Simulation summary

Within r²SCAN, MgMnAu6 in C2/m is found to have an average Bader charge of Mg of 1.65 e, an average Bader charge of Mn of 1.08 e and an average Bader charge of Au of -0.46 e.
hexagonal YNiP in P6₃/mmc was studied in r²SCAN, where its average Bader charge of Y equals 1.78 e, its average Bader charge of Ni equals -0.51 e and its average Bader charge of P equals -1.27 e.
tetragonal ordered LaSe₀.₅S₀.₅ in P4/mmm was studied in r2SCAN+rVV10, where its average Bader charge of La equals 1.56 e, its average Bader charge of Se equals -1.54 e and its average Bader charge of S equals -1.57 e.
Within r2SCAN+rVV10, Tl3Pr2TbS6 in C2/m is found to have an average Bader charge of Tl of 0.61 e, an average Bader charge of Pr of 1.95 e, an average Bader charge of Tb of 1.94 e and an average Bader charge of S of -1.28 e.
Sr3Hg2 in P4/mbm was studied in r²SCAN, where its average Bader charge of Sr equals 1.13 e and its average Bader charge of Hg equals -1.69 e.
monoclinic Tl₂AgCeCl₆ in P2₁/c was studied in r2SCAN+U, where its average Bader charge of Tl equals 0.78 e, its average Bader charge of Ag equals 0.66 e, its average Bader charge of Ce equals 2.08 e and its average Bader charge of Cl equals -0.71 e.
tetragonal Y₂Cu₄Ge₃Si in P4̄m2 was studied in r²SCAN, where its average Bader charge of Y equals 1.73 e, its average Bader charge of Cu equals -0.36 e, its average Bader charge of Ge equals -0.59 e and its average Bader charge of Si equals -0.25 e.
Within r²SCAN, tetragonal YCo₄Sb₂ in P4₂/mnm is found to have an average Bader charge of Y of 1.67 e, an average Bader charge of Co of -0.04 e and an average Bader charge of Sb of -0.76 e.
Within r²SCAN, rhombohedral RbMg₂Zn₂P₃ in R3̄m is found to have an average Bader charge of Rb of 0.77 e, an average Bader charge of Mg of 1.62 e, an average Bader charge of Zn of 0.56 e and an average Bader charge of P of -1.71 e.
Within r²SCAN, Ta3Nb4V in P4/mmm is found to have an average Bader charge of Ta of -0.12 e, an average Bader charge of Nb of 0.05 e and an average Bader charge of V of 0.17 e.
Within r²SCAN, monoclinic LaCeRu₂Sn₂ in Cm is found to have an average Bader charge of La of 1.31 e, an average Bader charge of Ce of 1.20 e, an average Bader charge of Ru of -0.95 e and an average Bader charge of Sn of -0.30 e.
orthorhombic Li₃Cu₃Ta₂S₈ in I222 was studied in r²SCAN, where its average Bader charge of Li equals 0.90 e, its average Bader charge of Cu equals 0.49 e, its average Bader charge of Ta equals 2.00 e and its average Bader charge of S equals -1.02 e.
monoclinic KZnVCl₆ in C2/c was studied in r2SCAN+U+rVV10, where its average Bader charge of K equals 0.88 e, its average Bader charge of Zn equals 1.24 e, its average Bader charge of V equals 1.80 e and its average Bader charge of Cl equals -0.65 e.
monoclinic Pr₃CCl₅ in C2/c was studied in r2SCAN+rVV10, where its average Bader charge of Pr equals 1.93 e, its average Bader charge of C equals -1.89 e and its average Bader charge of Cl equals -0.78 e.
MnPu2N2Te2 in C2/m was studied in r²SCAN, where its average Bader charge of Mn equals 1.22 e, its average Bader charge of Pu equals 1.84 e, its average Bader charge of N equals -1.51 e and its average Bader charge of Te equals -0.94 e.
Within r2SCAN+rVV10, rhombohedral BaSn₂P₂ in R3̄m is found to have an average Bader charge of Ba of 1.29 e, an average Bader charge of Sn of 0.60 e and an average Bader charge of P of -1.25 e.
orthorhombic NbPtAu in Cmcm was studied in r²SCAN, where its average Bader charge of Nb equals 1.18 e, its average Bader charge of Pt equals -0.92 e and its average Bader charge of Au equals -0.27 e.
Within r2SCAN+rVV10, monoclinic Ba₆SbP₂Cl₃ in C2/m is found to have an average Bader charge of Ba of 1.37 e, an average Bader charge of Sb of -1.80 e, an average Bader charge of P of -1.90 e and an average Bader charge of Cl of -0.88 e.
Y2IrPdAl4 in Amm2 was studied in r²SCAN, where its average Bader charge of Y equals 1.67 e, its average Bader charge of Ir equals -4.35 e, its average Bader charge of Pd equals -3.24 e and its average Bader charge of Al equals 1.06 e.
Within r2SCAN+U+rVV10, monoclinic TlV₂Cl₈ in C2/m is found to have an average Bader charge of Tl of 0.83 e, an average Bader charge of V of 1.80 e and an average Bader charge of Cl of -0.55 e.
Within r²SCAN, monoclinic IrPd₂Pt₃ in C2/m is found to have an average Bader charge of Ir of 0.11 e, an average Bader charge of Pd of 0.08 e and an average Bader charge of Pt of -0.09 e.
NaSrPS4 in P21/m was studied in r2SCAN+rVV10, where its average Bader charge of Na equals 0.89 e, its average Bader charge of Sr equals 1.56 e, its average Bader charge of P equals 1.62 e and its average Bader charge of S equals -1.02 e.
C14H16N2S4 in C2/c was studied in r2SCAN+rVV10, where its average Bader charge of C equals 0.08 e, its average Bader charge of H equals 0.06 e, its average Bader charge of N equals -1.23 e and its average Bader charge of S equals 0.10 e.
Within r²SCAN, VCr3Pd12 in P4/mmm is found to have an average Bader charge of V of 1.29 e, an average Bader charge of Cr of 1.01 e and an average Bader charge of Pd of -0.36 e.